First-principles data

Calculations on Rb2GeBr3Cl2I (Cm) (Cm order with 50% unlike pairs) with r2SCAN (remark: doubtful: it includes the strain energy of another functional's geometry) yield an E_rel (reference: Cm ordering, 60% unlike pairs) of -1.472 meV per atom.